Computed values

When a perovskite superlattice with SrTiO₃ and SrHfO₃ layered parallel to the (110) plane (2 and 2 cation planes in turn, stress-free) is calculated with DFT (PBEsol) (remark: not checked against measurements), the energy measured from the phase-separated perovskites 0.5 SrTiO₃ + 0.5 SrHfO₃ is 69.5 meV per formula unit.